Computed values

With scalar-relativistic MP2, we obtain for the As + Rh system (two neutral atoms in free space) (head-on impact, CM-frame energies, lowest electronic state obtained) (remark: not checked against measurements; far from CCSD(T), as second order isn't enough) a distance of closest approach at 1 eV of 1.659 Å, a distance of closest approach at 3 eV of 1.610 Å and a distance of closest approach at 10 eV of 1.496 Å.
Calculations on adsorbed AlH(CH3)2 on Al-terminated θ-CuAl2(001) with r2SCAN+rVV10//rev-vdW-DF2 (remark: the same calculation in rev-vdW-DF2 missed its lab check) yield an energy of adsorption (negative = exothermic) of -1.71 eV and a reaction energy of formation from solid aluminum, gaseous CH4 and gaseous H2 of 0.24 eV.